the product complex of the gas-phase ligand exchange Cu(dmap)2 + Al(CH3)3 → Cu(dmap)(CH3) + Al(dmap)(CH3)2, doublet; dmap: 1-dimethylamino-2-propoxide by ωB97X-D3(BJ) -> Al-O distance (bond that the reaction forms) 1.80 Å, Al-O Mayer bond order (bond that the reaction forms) 0.76